Simulation summary

crystal & space group & functional & resistivity times mean free path, ρλ (in the basal plane) [10⁻¹⁶ Ω m²] & resistivity times mean free path, ρλ (along c) [10⁻¹⁶ Ω m²] \\
\hline
PdAuZn & #107 & r²SCAN & 11.02 & 9.927 \\
MoCu & #59 & GGA-PBEsol & 9.502 & 13.08 \\